Calculated properties

At the LDA level, the (001) surface of cubic Al12Cr (Im-3, No. 204) (7.5 Å thick layer) shows a calculated Eg of 0.0 eV.
At the HSE06 level, the (110) surface of CaSiN2 (I-42d) (5.5 Å film) shows a CBM depth below vacuum of 1.5 eV.
At the r2SCAN+D3(BJ) level, H substituting for O in AgNCO (P21/m) (1 in 8) shows a calculated largest gap near EF of 2.619 eV and a calculated gap between the highest occupied and lowest unoccupied levels of 0.661 eV.
At the r²SCAN level, a neutral missing Fe atom in tetragonal NiPdFe (I4mm, No. 107) (calculated in a cell of 27 atoms) shows a density of states N(E) averaged over approximately EF ± 0.4 eV of 0.721 states/eV per atom, a spin polarization P close to the Fermi level of -57.47 %, a total spin moment per cell of 34.48 μ_B and a maximum site-projected spin moment of 3.302 μ_B.
At the r²SCAN level, a Mg-on-Zn substitution in cubic ZnAgScY (F-43m, No. 216) (on 1 of 8 sublattice sites) shows a unit-cell edge length a of 7.017 Å, an average nearest-neighbor distance at the 8-coordinate dopant site of 3.132 Å and a ΔV/V (per-atom volumes) of 1.204 %.
According to HSE06, a Mg-on-Pd substitution in CsCl-type AlPd (on 1 of 16 sublattice sites) has a substitutional energy of 2.1 eV.
At the r²SCAN level, InAl5Sb5As (Pm) shows a D_calc of 4.412 g cm⁻³, a mean nearest-neighbour distance of 2.616 Å, a unit-cell edge length a of 7.547 Å, a unit-cell parameter b of 4.368 Å, a c-axis length of 10.66 Å and a β angle of the conventional unit cell of 90.08 degrees.
At the MACE-MPA-0 (machine-learned potential) level, Mn substituting for Cu in L12 AuCu3 (Pm-3m) (1 in 24) shows a substitutional energy of 0.1 eV.
At the HSE06 level, a neutral missing Ni atom in tetragonal NiRh (I4_1/amd, No. 141) (calculated in a cell of 36 atoms) shows a density of states N(E) averaged over approximately EF ± 0.4 eV of 0.888 states/eV per atom.
According to r²SCAN, the (11-20) surface of hexagonal CsVCl3 (P63/mmc) (7.2 Å film) (remark: not the ground state) has a maximum site-projected spin moment of 2.590 μ_B.
At the r2SCAN+rVV10 level, a Sn-on-Hf substitution in ferroelectric orthorhombic HfO2 (on 1 of 8 sublattice sites) shows a substitutional energy of 6.2 eV.
At the PBEsol level, a (100) slab of ZnNiRh4 (~13 Å thick, indexed on the ordered crystal's axes, outermost Ni replaced by Fe) shows a work function of 5.1 eV.
According to PBEsol, a Ge-on-In substitution in rhombohedral InAu2Sr (R-3m, No. 166) (on 1 of 8 sublattice sites) has a density of states N(E) averaged over approximately EF ± 0.4 eV of 0.459 states/eV per atom.
According to r²SCAN, orthorhombic Ga2In5Sb7 (F222, No. 22) has a unit-cell edge length a of 3.194 Å, a unit-cell parameter b of 8.121 Å and a c-axis length of 57.02 Å.
At the MS0 level, tetragonal ordered Ba0.5Ca0.5 (P4/nmm, No. 129) (remark: doubtful: it includes the strain energy of another functional's geometry) shows a ΔHf of 0.0 eV atom⁻¹.
According to optB88-vdW, a neutral Pt-on-Pd antisite defect (5-fold site) in tetragonal Al4Pd3PtCa2 (P-4m2, No. 115) (calculated in a cell of 30 atoms) has a density of states N(E) averaged over approximately EF ± 0.4 eV of 0.484 states/eV per atom.